Simulation summary

amorphous Al2O3 film surface with an areal OH density of 7.2/nm², reaction O-H* + Mo(PhEt)2 → O-Mo(PhEt)(PhEt·H)* (Mo(PhEt)2 = bis(ethylbenzene)molybdenum) at a full inhibitor layer of bis(dimethylamino)dimethylsilane (bound by SiMe2(NMe2)2 + H* → SiC4H12N* + C2H7N; 1.8 per nm²), 1.11 nm² supercell by optB88-vdW//r2SCAN+rVV10 (remark: not checked against measurements; a spectator ligand has slipped on or left its metal; an unconfirmed saddle; crowded by its periodic images; one patch of a glass that a learned potential made; the slab has a lower form) -> activation energy Ea referenced to the adsorbed state 3.15 eV
melt-quenched amorphous InGaZnO4 (quench rate 270 K/ps), O atom (bonded to 2 In and 1 Ga; to 3 In and 1 Ga without the defect; 2.78 Å from the defect) at interstitial H (charge +1; as a hydroxyl; nearest metals Ga at 2.4 Å, Ga at 2.6 Å, In at 2.7 Å, In at 2.8 Å and Ga at 2.9 Å) by HSE06 on r2SCAN geometries (remark: such values missed their lab check; a learned potential made the glass) -> electric quadrupole coupling constant C_Q of the O-17 nucleus 3.36 MHz
NH3 on amorphous HfO2 (6.7 F per nm²), 0.84 intact molecules per nm² by HSE06-D3//r2SCAN+rVV10 (remark: not checked against measurements; one small patch, and a learned potential made the glass; the surface is metastable, as it has a lower form; a bond of the surface opens) -> adsorbate binding energy Eb (more negative = stronger binding) -1.61 eV
wurtzite ZnO with Na on 4.17% of the cation sites and Sc on 4.17% of the cation sites, stress-free, one quasi-random Zn44Na2Sc2O48 cell, single domain by DFT (PBEsol) (remark: not checked against measurements) -> piezoelectric coefficient e33 1.32 C/m2, piezoelectric coefficient e31 -0.61 C/m2, piezoelectric coefficient e15 -0.46 C/m2, e31,eff of a substrate-clamped thin film -1.34 C/m2
the aqueous cleavage of the Ga-P bond of Ga(OH)2(H2O)-PH2 (a cluster model of GaP) by water, 2 further explicit waters, in pure water, hydrolysis by ωB97M-V/SMD//B3LYP-D4 (remark: this method missed its lab check; includes the metal's uptake of water; the metal may hold too few waters) -> G(reactant complex) − G(separated reactants) at 25 °C -1.0 kJ/mol, ΔG(TS1) vs. separated reactants (H transfer, 25 °C) 69.5 kJ/mol, free energy ΔG of the uncleaved intermediate (no group other than water added to the metal) measured from the separate reactants at 25 °C 23.9 kJ/mol, ΔG(separated reactants → product complex) at 25 °C -5.1 kJ/mol
charge-compensated Gd-doped tetragonal ZrO2 (P42/nmc) with Gd on 12.5% of cation sites and vacancies on 3.12% of O sites, in-plane cell vectors of the polar phase's (111) plane scaled by -2% biaxial strain, own orientation of lowest energy, one special quasi-random Zr28Gd4O62 cell by r2SCAN+rVV10 (remark: the tetragonal cell is distorted, and is tetragonal only on average) -> ECN of Gd 7.8, mean bond distance of Gd to its bonded neighbours 2.354 Å, ECN of Zr 6.8, mean bond distance of Zr to its bonded neighbours 2.151 Å, ECN of O 3.5, mean bond distance of O to its bonded neighbours 2.170 Å
loss of OH from La(OH)3 to give La(OH)2 in the gas phase by PBE0-D3(BJ)//ωB97X-D3(BJ) (remark: not checked against measurements) -> bond dissociation energy D_0 4.99 eV
Al at the Σ7 (111) twist grain boundary in fcc Cu, one solute atom per 1.16 nm² by RPBE (remark: only its sign in r2SCAN was checked against measurements) -> Rice-Wang change in work of separation per solute atom, solute at its most stable site on either fracture surface (negative if embrittling) 0.02 eV
Si-H bond cleavage in Si(GeH3)(SiH3)2-H (a cluster model of SiGe) by F⁻ in aqueous solution, with 3 extra explicit water molecules and 1 M etchant, via an associative route by ωB97M-V/C-PCM//B3LYP-D4 (remark: this method missed its lab check) -> activation free energy at 25 °C (largest rise from the reactants or any earlier minimum) 130.0 kJ/mol, log₁₀(k_TST/s⁻¹) per bond (25 °C, [etchant] = 1 M) -10.0
amorphous 3:1:1 indium-gallium-zinc oxide, O atom (bonded to 1 In, 1 Ga and 1 Zn; 2.92 Å from the defect) at an O vacancy (charge 0; the missing O was bonded to 3 In; nearest metals In at 1.7 Å, In at 2.0 Å, In at 2.6 Å, Zn at 3.3 Å and In at 3.6 Å) by LAK on r2SCAN geometries (remark: such values missed their lab check; a learned potential made the glass) -> electric quadrupole coupling constant C_Q of the O-17 nucleus 3.10 MHz
polar Pca2₁ phase of HfO2 with 6.25 cat.% Sc and compensating vacancies on 1.56% of O sites, zero stress, single Hf30Sc2O63 SQS, homogeneous polarization switching via Pbcm, O ions crossing the cation planes by DFT (PBEsol) (remark: not checked against measurements) -> polarisation switching barrier 166.0 meV per formula unit, reaction energy of polarization switching, E_final − E_initial, without dopant rearrangement 1.8 meV per formula unit, ½ΔP on switching, c-axis component 67.2 μC/cm2
amorphous oxide of In and Ga in the atomic ratio 3:1, In atom (neighbours O at 2.11, 2.14, 2.15, 2.21, 2.34 and 2.40 Å; nearest metal In at 3.24 Å; 2.05 Å from the defect) at an O vacancy (charge +2; the missing O was bonded to 2 In and 1 Ga; nearest metals In at 2.1 Å, Ga at 2.4 Å, In at 2.8 Å, In at 3.1 Å and In at 3.5 Å) by HSE06 on r2SCAN geometries (remark: such values missed their lab check, which had only other elements; a learned potential made the glass; includes a lasting rearrangement of the glass) -> C_Q(¹¹⁵In) 137 MHz, quadrupolar asymmetry parameter ηQ 0.62
the (013) twin boundary in MnP-type NiSi by r2SCAN meta-GGA (remark: not checked against measurements; the work of separation may be too high; may not be converged) -> separation work 3.24 J/m^2
diamond cubic elemental silicon, Zn(i), charge state +1, 1 unpaired electron, free-carrier scattering neglected by HSE06 (partly with r2SCAN force constants) + T-matrix and Boltzmann transport (remark: the same calculation in r2SCAN missed its lab check on dopants that give free carriers; leaves out scattering by the defect's spin or reorientation) -> critical defect concentration for a 10% drop in κL at 300 K 3.6e+18 per cm³, critical defect concentration for a 50% drop in κL at 300 K 8.2e+19 per cm³
amorphous SiOCN network in which 11% of the atoms are hydrogen (simulation cell Si40O40N18C10H14), one CO molecule, energetically preferred site in one glass model, centered 2.73 Å from the nearest atom of the unperturbed network, closest approach O–H at 2.47 Å by rev-vdW-DF2 on r2SCAN+rVV10 geometries (remark: not checked against measurements; the glass is a bond-switching model; for the intact gas, which may also react with the glass) -> solution energy (relative to the free gas, negative if bound) -0.34 eV
bare Ir(111), surface Ir atom (bonded to 9 Ir, and to Zn of the adsorbate; level with the adsorbate-free surface's top heavy atom; one of 3 alike) beside the adsorbed product of the step ZnEt* → Zn* + Et* (earlier: ZnEt2 dissociates at its bond to Et), coverage 0.98 per nm² by r2SCAN+rVV10 (remark: the product may have lower forms) -> minimum bond distance r_min(Ir–Ir) 2.66 Å, longest Ir–Ir bond length 2.80 Å, d(Ir–Zn_ads) 2.53 Å
bixbyite indium sesquioxide, Zn(In), charge +1, spin 1, on the In site with 6 O at a mean 2.19 Å, about C2 symmetry, nucleus: Zn with 4 O at 1.97 to 2.11 Å, part of the defect, 2.6 Å from the atom with the most spin by r2SCAN on HSE06 geometries (remark: a lower, rearranged state exists) -> ⁶⁷Zn electric quadrupole coupling e²qQ/h -7.96 MHz, spin-up minus spin-down electron count in the atom's Voronoi cell 0.022 electrons
wurtzite GaN with Ca on 8.33% of the cation sites and Ta on 4.17% of the cation sites, stress-free, one quasi-random Ga42Ca4Ta2N48 cell, uniform polarization reversal through the layered hexagonal structure by r2SCAN+rVV10 -> average anion displacement relative to the cations 1.259 Å, path-averaged Z* per anion -2.98 e
gaseous Lu(OH), name: hydroxolutetium by ωB97X-D3(BJ) -> ZPVE 0.327 eV
gas-phase reaction Al(C2H5)2(MeCp) → Al(C2H5)(MeCp)(CH2) + CH3 by CCSD(T)//PBE0-D3(BJ) (remark: not checked against measurements) -> reaction enthalpy at 298 K 338.9 kJ/mol
clean (110) surface of tungsten, reaction [C3H8N]* + HfCp(NMe2)3 → NMe2* + [C3H8N]Hf(C5H5)(NMe2)2* (HfCp(NMe2)3 = (cyclopentadienyl)tris(dimethylamido)hafnium) at a full inhibitor layer of trimethylamine (bound by NMe3 → C3H8N* + ½ H2; 3.4 per nm²), less one molecule per cell,, 1.48 nm² slab cell, gas phase at 10 Pa by transition-state theory on r2SCAN+rVV10 (remark: not checked against measurements; a product has no bond to the surface, and might desorb; with estimated vibrations) -> log₁₀ of the net reaction rate per surface site (s⁻¹) at 150 °C, side reactions ignored -28.1, log₁₀ of the net reaction rate per surface site (s⁻¹) at 250 °C, side reactions ignored -24.1, log₁₀ of the net reaction rate per surface site (s⁻¹) at 350 °C, side reactions ignored -21.4
atomic nitrogen on Ru(0001), 1.7 × 10¹⁴ N atoms/cm², lowest-energy position by RPBE on rescaled rev-vdW-DF2 geometries (remark: the same calculation in rev-vdW-DF2 missed its lab check on pure metals) -> adsorption energy for NH3(g) + * → N* + 3/2 H2(g) (negative if exothermic) 0.00 eV
pristine (111) facet of Rh, ordered monolayer of the thiol C18H38S (R-SH → RS* + ½ H2, R = octadecyl), 4.02 × 10¹⁴ molecules/cm², 1 per cell by rev-vdW-DF2 (remark: this kind of calculation missed its lab check; such changes were mostly too negative) -> change in work function after coating (Δφ) -1.63 eV
polar orthorhombic (Pca21) ZrO2 with Sc on 6.25% of the cation sites and compensating vacancies on 1.56% of the O sites, (001) film at 0% biaxial strain, one quasi-random Zr30Sc2O63 cell, uniform polarization reversal with the polar and spacer layers swapping roles by r2SCAN+rVV10 (remark: not checked against measurements) -> polarisation switching barrier 35.9 meV per formula unit, reaction energy of polarization switching, E_final − E_initial, without dopant rearrangement 12.4 meV per formula unit, ½ΔP on switching, c-axis component 49.2 μC/cm2